DFT results

Task: estimate the RPBE result for N at the asymmetric 82° grain boundary (-1 3 -2)/(-1 0 1) in C54 TiSi2 (lowest arrangement found, 4.97 solute atoms per nm², with a the shortest axis and c the longest) (remark: not checked against measurements; the solute changed the boundary's structure; a lower structure may exist).
Answer: mean segregation energy E_seg per solute atom referenced to the lowest-energy site in bulk TiSi2 (negative = favorable) -1.31 eV

Q: What does r²SCAN+rVV10 give for an unsupported (001) nanosheet comprising 8 cationic layers of m-Hf0.5Zr0.5O2 (P21/c) (clean surfaces, Hf and Zr occupying alternate lattice planes) (remark: this method missed its lab check)?
A: The interlayer relaxation between cation layers 1 and 2 relative to the bulk (numbered from the surface with the higher vacuum level) is 1.6 %, the interlayer relaxation between cation layers 2 and 3 relative to the bulk (numbered from the surface with the higher vacuum level) is 1.1 %, the interlayer relaxation between cation layers 3 and 4 relative to the bulk (numbered from the surface with the higher vacuum level) is 0.7 %, the interlayer relaxation between cation layers 4 and 5 relative to the bulk (numbered from the surface with the higher vacuum level) is 0.6 %, the interlayer relaxation between cation layers 5 and 6 relative to the bulk (numbered from the surface with the higher vacuum level) is 0.7 % and the interlayer relaxation between cation layers 6 and 7 relative to the bulk (numbered from the surface with the higher vacuum level) is 1.2 %.

Task: estimate the PBEsol at r²SCAN's lattice result for the nitrogen–nitrogen complex (N_O–N_O) in m-ZrO2 (charge +3, at a 3-fold site of O, C1 symmetry, local vibrational mode: the only one, mainly a stretch of N-N) (remark: its lab check passed, but had no case like this).
Answer: wave number within the harmonic approximation 1848 cm^-1

Q: What does r²SCAN on r²SCAN+rVV10 geometries give for a free-standing α-Al2O3(10-10) slab (corundum, R-3c) with 8 cation layers (indexed on a 4.8 × 4.8 × 13.0 Å cell, 2×1 cell, bare, doped with 2 Mg for Al and 1 O vacancy per 123 Å² cell, dopants in the second cation layer) (remark: not checked against measurements; includes a move of the O vacancy to the surface)?
A: The solution energy (taking up rock-salt MgO and giving off corundum) is 0.257 eV per Mg and the change in vacuum-level offset upon doping (face nearer the dopants minus far face) is 0.10 eV.

Q: What does harmonic transition-state theory on optB88-vdW//rev-vdW-DF2 give for the surface reaction HCOOH_ads → CHOH_ads + O_ads on Mo(110) with 6.2 × 10¹⁴ cm⁻² of preadsorbed O (1.12 nm² surface supercell) (remark: the same calculation in rev-vdW-DF2 missed its lab check on clean surfaces' barriers; the layer rearranges into a higher form than its reference, and a lower one may exist; the barrier may be too high, as the path starts above the reactants' lowest state)?
A: The log10 of the forward rate constant in s⁻¹ at 200 °C is 9.7, the log10 of the forward rate constant in s⁻¹ at 300 °C is 10.3 and the log10 of the forward rate constant in s⁻¹ at 400 °C is 10.8.

Task: estimate the DFT (PBEsol) result for Na migration by the interstitial mechanism in wurtzite ZnO [P63mc] (path: the lowest for long-range travel within one plane, charge +1) (remark: a rival form or path lies close; not checked against measurements).
Answer: lowest principal value of the elastic dipole difference, saddle point minus orientation-averaged ground state (positive = expansive) 1.5 eV, middle eigenvalue of ΔP = P_saddle − ⟨P_ground state⟩, with ⟨ ⟩ the average over orientations (positive for lattice expansion) 1.6 eV and highest principal value of the activation elastic dipole tensor (saddle point minus orientation-averaged ground state, positive for expansion) 10.7 eV

Q: What does LAK on r²SCAN geometries give for an In atom (bonded to 6 O at 2.08 to 2.28 Å) in amorphous In-Ga-Zn-O (In:Ga:Zn = 2:2:1) (pristine structure from quench run 7) (remark: such values missed their lab check, which had only other elements; a learned potential made the glass)?
A: The ¹¹⁵In quadrupolar coupling constant C_Q is -204 MHz.

Task: estimate the r²SCAN+rVV10//rev-vdW-DF2 result for the dissociation of adsorbed CH3CH2CH3 into adsorbed CH3CH2CH2 and H on the Al/Co-terminated CoAl(110) surface (remark: not checked against measurements; the slab's lower magnetic state isn't used).
Answer: ΔrE for separately adsorbed species -0.41 eV

Q: What does r²SCAN with semicore states give for an In atom (bonded to 6 O at 2.08 to 2.40 Å) (the lower in coupling of 2 such) in amorphous In-Ga-Zn-O (In:Ga:Zn = 4:2:3) (pristine structure from quench run 2) (remark: such values missed their lab check, which had only other elements; a learned potential made the glass)?
A: The ¹¹⁵In quadrupolar coupling constant C_Q is -278 MHz.

Task: estimate the DFT (r2SCAN) result for an In atom (bonded to 6 O; 2.74 Å from the defect) at interstitial H (charge -1; as H on metal; nearest metals Zn at 1.8 Å, Ga at 1.8 Å, In at 2.1 Å, In at 2.7 Å and Zn at 3.1 Å) in amorphous-phase InGaZnO4 (remark: not checked against measurements; a learned potential made the glass; usually not the lowest form at this charge; without the cell's charged background, about 0.2 eV higher per unit of positive charge; with the core hole its sign may differ).
Answer: ΔEB(In 1s, initial state) with respect to the pristine-film In average 0.19 eV and defect-induced initial-state shift in the In 1s binding energy of the same atom 0.00 eV

Q: What does rev-vdW-DF2 give for the reaction Ru(CH2CHCH2)2(cod)* + O* → Ru(CH2CHCH2)2* + cyclo[CH(O)CH2CH2CHCHCH2CH2CH]* on Ru(0001) (cod: 1,5-cyclooctadiene) (remark: this method puts whole depositions too far uphill)?
A: The ΔrE for separately adsorbed species is -1.52 eV.

Task: estimate the r²SCAN-D4//ωB97X-D3(BJ) result for the gas-phase dissociative electron attachment e⁻ + SiMe2(NEt2) → SiMe2 + NEt2⁻ (remark: not checked against measurements).
Answer: thermochemical threshold at 0 K 2.33 eV

Q: What does r²SCAN+rVV10 give for bis(1-dimethylamino-2-propoxo)copper adsorbed on bare Cu(111) (molecular adsorbate, areal density 0.67 nm⁻²) (remark: partly dissociated, with a bond stretched by over 18%)?
A: The Bader charge on the adsorbate (net, positive for electron loss) is -0.45 e, the change in work function on adsorption (ΔΦ) is -1.61 eV and the absolute net spin population of the adsorbate from Hirshfeld analysis is 0.00 Bohr magnetons.

Task: estimate the r²SCAN+rVV10 result for the reaction OH* + BuSH → SBu* + H2O (BuSH = butanethiol) on amorphous SiO2 with 4.1 OH per 100 Å² of surface (1.45 nm² surface unit cell) (remark: not checked against measurements; one patch of a glass that a learned potential made; the slab has a lower form).
Answer: E(adsorbed products) − E(separated reactants) 0.14 eV, energy of the separated products relative to the separated reactants 0.34 eV and product desorption energy 0.20 eV

Q: What does PBE0-D3(BJ)//ωB97X-D3(BJ) give for gaseous PdO2 (name: palladium dioxide) (remark: the singlet is spin-contaminated, so the true gap may differ much; a ground state's spin is unsure)?
A: The singlet energy relative to the triplet (without ZPE) is 0.09 eV.

Q: What does CCSD(T)//PBE0-D3(BJ) give for the gas-phase reaction dmbd → CH3C(CH2)CCH2 + CH3 (dmbd: 2,3-dimethylbutadiene)?
A: The reaction enthalpy at 298 K is 386.1 kJ mol⁻¹.

Task: estimate the DFT (r2SCAN) result for N-site-doped GaN (P63mc, [O]/([O]+[N]) = 2.78%, N_O = 1.2×10²¹ cm⁻³) (neutral dopants arranged periodically, fixed undoped r2SCAN cell, without spin-orbit interaction) (remark: not checked against measurements).
Answer: computed intrinsic band gap of the host material 2.327 eV

Q: What does RPBE//r²SCAN+rVV10 give for the reaction LaCl3* → La vacancy + LaCl3(g) at a top La atom (originally bonded to 9 F) on (0001) surface of LaF3 (surface unit cell of 1.33 nm²) (remark: not checked against measurements)?
A: The energy cost of releasing the etch product from the surface into the gas phase is 3.08 eV.

Q: What does r²SCAN+rVV10 give for the reaction Si-C + H2 → Si-H + H-C of one molecule with one Si-C bond in amorphous SiOCN (hydrogen content 11 at.%, cell composition Si40O40N18C10H14) (at one 1.99 Å bond picked for a low transition state, with the attacked Si bonded to 2 O, 1 N and 1 C, and the leaving C to 4 Si at angles of 101°, 109° and 119° to the bond) (remark: this method missed its lab check on reaction energies; the glass is a bond-switching model)?
A: The reaction energy relative to the gas-phase molecule and the pristine glass (negative = exothermic) is -0.14 eV.

Q: What does LAK on r²SCAN geometries give for an O atom (bonded to 4 Zn; 3.35 Å from the defect) at an O vacancy holding two H (charge 0; as two H on metals; the missing O was bonded to 1 Ga and 2 Zn; nearest metals Zn at 1.8 Å, Zn at 1.9 Å, Ga at 2.4 Å, Zn at 3.3 Å and Ga at 3.3 Å) in amorphous In-Ga-Zn-O (In:Ga:Zn = 1:1:4) (remark: such values missed their lab check; a learned potential made the glass)?
A: The NQCC C_Q for ¹⁷O is -1.73 MHz.

Task: estimate the LAK + Boltzmann transport result for fcc Rh(100) with one adsorbed Ta atom per cell (116 Å² surface cell) (remark: the same calculation in r2SCAN missed its lab check).
Answer: diffuse scattering fraction 1 - p (0 for specular scattering) 0.570, (ρ − ρ_bulk)·d per surface of a thick film 3.76 μΩ cm nm, diffuse-scattering cross-section of a single defect 15.1 Å² and excess ρ·t over the clean surface for a normalized defect density of 1 nm⁻² 0.99 μΩ cm nm

Task: estimate the optB88-vdW//rev-vdW-DF2 result for adsorbed layer of N atoms on Ni/Si-terminated NiSi(111) (1.16 nm² surface supercell) (remark: not checked against measurements; the surface itself rearranges; at best metastable in rev-vdW-DF2; lies above a mixture of thinner and denser layers in rev-vdW-DF2; may be far too high, as forms that rebuild the surface were set aside).
Answer: average formation energy per adsorbed species at 13.0 per square nanometre, relative to N2 in the gas phase -0.53 eV

Task: estimate the DFT (r2SCAN) result for the 19 non-hydroxyl O atoms (those within 4 Å of the defect) at an O vacancy holding two H (charge +2; as one H on metal and a hydroxyl; the missing O was bonded to 1 In, 1 Ga and 2 Zn; nearest metals Ga at 1.9 Å, Zn at 2.0 Å, Zn at 2.2 Å, In at 3.1 Å and Ga at 3.5 Å) in amorphous In-Ga-Zn-O (In:Ga:Zn = 1:3:6) (remark: not checked against measurements; a learned potential made the glass; without the cell's charged background, about 0.2 eV higher per unit of positive charge).
Answer: initial-state ⟨EB(defect) − EB(no defect)⟩ for the O 1s level of the same atoms 0.16 eV

Task: estimate the r²SCAN+rVV10 result for single-layer NbOCl2 with the NbOI2-type structure (at +2% strain along the halogen-bridged axis with the other axis held, uniform polarization reversal at fixed lattice, s is the path length over all atoms) (remark: not checked against measurements).
Answer: energy relative to the start at s = 0.05 Å 3.3 meV per 8-atom cell, energy relative to the start at s = 0.08 Å 11.2 meV per 8-atom cell, energy relative to the start at s = 0.14 Å 18.9 meV per 8-atom cell, energy relative to the start at s = 0.21 Å 9.7 meV per 8-atom cell and energy relative to the start at s = 0.25 Å 7.2 meV per 8-atom cell